Calculated properties

compound	case	functional	remark	result
Cl at the position of one O atom in amorphous Al2O3 between Mo(110) electrodes	9.0 Å from the electrode's outer plane at interface 2, in the amorphous Al2O3, at a site bonded to 3 Al, 8.9×10¹³ per cm²	LAK	one site in one model; the defect moves or rebonds away from this site	charge state at the electrode Fermi level 1 e
interstitial H in a stack of orthorhombic Hf0.5Zr0.5O2 between TiN(111) electrodes with 5.6 more O per nm²	8.1 Å from the electrode's outer plane at interface 1, in the orthorhombic Hf0.5Zr0.5O2, 6.3×10¹³ per cm²	HSE	one site in one model; run without spin	charge state at the electrode Fermi level -1 e; number of electrons transferred from the defect to the electrode (Bader) -0.41; distance from the H atom to its nearest bonded neighbour, Zr 2 Å; atoms-in-molecules (AIM) net charge on the hydrogen atom -0.54 e
V_O in a TaN(001)/a-Al2O3/TaN(001) stack	7.1 Å from the electrode's outer plane at interface 1, in the amorphous Al2O3, at a site bonded to 3 Al, 8.0×10¹³ per cm²	LAK	one site in one model	charge state at the electrode Fermi level 0.00 e
La at the position of one Hf atom in amorphous HfO2 between Ru(0001) electrodes	9.4 Å from the electrode's outer plane at interface 2, in the amorphous HfO2, at a site bonded to 7 O, 10.5×10¹³ per cm²	r²SCAN	one site in one model	charge state at the electrode Fermi level -1 e; number of electrons transferred from the defect to the electrode (Bader) -0.38; atoms-in-molecules (AIM) net charge on the lanthanum atom 2.19 e; distance from the La atom to its nearest bonded neighbour, O 2.36 Å
oxygen vacancy in TiN(001)/m-HfO2(010)/TiN(001) stack with 3.7 extra O atoms per nm²	4.7 Å from the electrode's outer plane at interface 1, in the monoclinic HfO2, at a site bonded to 3 Hf, 9.4×10¹³ per cm²	r²SCAN	one site in one model; the charge is unsure	charge state at the electrode Fermi level 2 e
oxygen vacancy in an O-rich Ru(0001)/a-SiO2/Ru(0001) stack (1.1 additional O per nm²)	8.0 Å from the electrode's outer plane at interface 2, in the amorphous SiO2, at a site bonded to 2 Si, 10.5×10¹³ per cm²	r²SCAN	one site in one model	charge state at the electrode Fermi level 0.00 e; number of electrons transferred from the defect to the electrode (Bader) 0.00; nearest Si-Si distance spanning the vacancy 2.43 Å
oxygen vacancy in a Ti3AlC(001)/m-HfO2(001)/Ti3AlC(001) electrode stack	6.9 Å from the electrode's outer plane at interface 1, in the monoclinic HfO2, at a site bonded to 4 Hf, 7.5×10¹³ per cm²	r²SCAN	one site in one model	charge state at the electrode Fermi level 0.00 e; number of electrons transferred from the defect to the electrode (Bader) 0.01; nearest Hf-Hf distance spanning the vacancy 3.39 Å
substitutional N on the O site in the TaN(001)/m-HfO2(001)/TaN(001) metal–insulator–metal stack	8.9 Å from the electrode's outer plane at interface 1, in the monoclinic HfO2, at a site bonded to 3 Hf, 7.5×10¹³ per cm²	LAK	one site in one model	charge state at the electrode Fermi level -1 e; number of electrons transferred from the defect to the electrode (Bader) -0.34; atoms-in-molecules (AIM) net charge on the nitrogen atom -1.73 e
hydrogen interstitial in an amorphous Al2O3 capacitor stack with W(110) electrodes	8.7 Å from the electrode's outer plane at interface 1, in the amorphous Al2O3, 8.8×10¹³ per cm²	LAK	one site in one model; another charge is nearly as low	charge state at the electrode Fermi level -1 e
O vacancy in an W(110)/monoclinic HfO2(010)/W(110) stack	9.7 Å from the electrode's outer plane at interface 1, in the monoclinic HfO2, at a site bonded to 3 Hf, 9.4×10¹³ per cm²	HSE	one site in one model	charge state at the electrode Fermi level 1 e; number of electrons transferred from the defect to the electrode (Bader) 0.27; nearest Hf-Hf distance spanning the vacancy 3.44 Å
O vacancy in a stack of amorphous HfO2 and amorphous SiO2 between TiN(001) electrodes with 1.7 more O per nm²	6.5 Å from the electrode's outer plane at interface 1 (with the amorphous HfO2), in the amorphous HfO2, at a site bonded to 3 Hf, 8.6×10¹³ per cm²	HSE	one site in one model	charge state at the electrode Fermi level 0.00 e; number of electrons transferred from the defect to the electrode (Bader) 0.00; nearest Hf-Hf distance spanning the vacancy 3.27 Å
oxygen vacancy in TiN(001)/m-ZrO2(010)/TiN(001) stack with 5.5 extra O atoms per nm²	4.6 Å from the electrode's outer plane at interface 2, in the monoclinic ZrO2, at a site bonded to 4 Zr, 9.2×10¹³ per cm²	r²SCAN	one site in one model; only metastable here	charge state at the electrode Fermi level 1 e; number of electrons transferred from the defect to the electrode (Bader) 0.37; nearest Zr-Zr distance spanning the vacancy 3.43 Å
hydrogen interstitial in an amorphous SiO2 capacitor stack with Pt(111) electrodes	10.4 Å from the electrode's outer plane at interface 1, in the amorphous SiO2, 9.9×10¹³ per cm²	HSE	one site in one model; includes a false magnetism of the electrode	charge state at the electrode Fermi level 1 e; number of electrons transferred from the defect to the electrode (Bader) 0.59; distance from the H atom to its nearest bonded neighbour, O 0.970 Å; atoms-in-molecules (AIM) net charge on the hydrogen atom 0.66 e
Al on Si's site in a stack of amorphous SiO2 between TaN(001) electrodes with 4.0 more O per nm²	9.5 Å from the electrode's outer plane at interface 1, in the amorphous SiO2, at a site bonded to 4 O, 8.0×10¹³ per cm²	r²SCAN	one site in one model; includes another atom's leaving its site	charge state at the electrode Fermi level -1 e; number of electrons transferred from the defect to the electrode (Bader) -0.45; atoms-in-molecules (AIM) net charge on the aluminum atom 2.62 e; distance from the Al atom to its nearest bonded neighbour, O 1.74 Å
V_O in a TiN(001)/a-Al2O3/TiN(001) stack	6.8 Å from the electrode's outer plane at interface 2, in the amorphous Al2O3, at a site bonded to 3 Al, 8.6×10¹³ per cm²	r²SCAN	one site in one model	charge state at the electrode Fermi level 0.00 e; number of electrons transferred from the defect to the electrode (Bader) 0.00; nearest Al-Al distance spanning the vacancy 2.49 Å
C substituting for O in a stack of monoclinic HfO2(010) sandwiched between Mo(110) electrodes with 5.6 extra O atoms/nm²	10.0 Å from the electrode's outer plane at interface 1, in the monoclinic HfO2, at a site bonded to 3 Hf, 9.4×10¹³ per cm²	HSE	one site in one model	charge state at the electrode Fermi level -2 e; number of electrons transferred from the defect to the electrode (Bader) -0.83; distance from the C atom to its nearest bonded neighbour, Hf 2 Å; atoms-in-molecules (AIM) net charge on the carbon atom -1.85 e
O vacancy in an Pt(111)/monoclinic HfO2(010)/Pt(111) stack	7.1 Å from the electrode's outer plane at interface 1, in the monoclinic HfO2, at a site bonded to 3 Hf, 9.4×10¹³ per cm²	HSE	one site in one model; includes a false magnetism of the electrode	charge state at the electrode Fermi level 2 e; number of electrons transferred from the defect to the electrode (Bader) 0.82; nearest Hf-Hf distance spanning the vacancy 3.66 Å
O vacancy in a stack of orthorhombic Hf0.5Zr0.5O2 between W(001) electrodes with 6.0 more O per nm²	7.1 Å from the electrode's outer plane at interface 1, in the orthorhombic Hf0.5Zr0.5O2, at a site bonded to 1 Hf + 2 Zr, 7.5×10¹³ per cm²	r²SCAN	one site in one model; only metastable here	charge state at the electrode Fermi level 1 e; number of electrons transferred from the defect to the electrode (Bader) 0.38; closest Hf···Zr contact across the vacant site 3.60 Å
oxygen vacancy in a TaC(001)/m-HfO2(001)/TaC(001) electrode stack	4.7 Å from the electrode's outer plane at interface 2, in the monoclinic HfO2, at a site bonded to 3 Hf, 7.5×10¹³ per cm²	HSE	one site in one model; the charge is unsure	charge state at the electrode Fermi level 1 e
V_O defect in a stack of a-Ta2O5 sandwiched between TiN(001) electrodes, with added O at an areal density of 5.2 nm⁻²	10.5 Å from the electrode's outer plane at interface 1, in the amorphous Ta2O5, at a site bonded to 2 Ta, 8.6×10¹³ per cm²	r²SCAN	one site in one model	charge state at the electrode Fermi level 2 e; number of electrons transferred from the defect to the electrode (Bader) 0.59; nearest Ta-Ta distance spanning the vacancy 3.51 Å
ruthenium-electrode stack, Ru(0001)/a-Al2O3/Ru(0001), with one oxygen vacancy	9.4 Å from the electrode's outer plane at interface 1, in the amorphous Al2O3, at a site bonded to 4 Al, 10.5×10¹³ per cm²	r²SCAN	one site in one model	charge state at the electrode Fermi level 2 e; number of electrons transferred from the defect to the electrode (Bader) 1.01; nearest Al-Al distance spanning the vacancy 2.92 Å
platinum-electrode stack, Pt(111)/a-Al2O3/Pt(111), with one oxygen vacancy	7.5 Å from the electrode's outer plane at interface 1, in the amorphous Al2O3, at a site bonded to 3 Al, 9.9×10¹³ per cm²	r²SCAN	one site in one model; includes another atom's leaving its site; the charge is unsure	charge state at the electrode Fermi level 2 e